We ran GGA-PBE on 4H-Au [P63/mmc] (remark: doubtful) and found that its mean Fermi velocity is 12.48 10⁵ m/s.
When Ca1 Pd2 [Fd-3m] (on the lattice of CaAl2) is calculated with GGA-PBE, the calculated band gap is 0.00 eV.